Crystal  Space group  System  Functional  Defect formation energy [eV]
rhombohedral GaAlS3  R3c  neutral V_{Ga} center, 40-atom cell, from the pure elements  PBEsol  4.75